Calculated properties

Formula	Space group	System	Theory	Surface energy per unit area [J m⁻²]
WPt5Zn4	P4/mmm, #123	(101) facet, film thickness 11.0 Å	PET-OMAD-S (machine-learned potential)	2.1